EuSi (Cmcm): theory against experiment

Density: calculated: DFT (r2SCAN) 5.99 g/cm³ | measured: 5.693 g/cm³ (X-ray)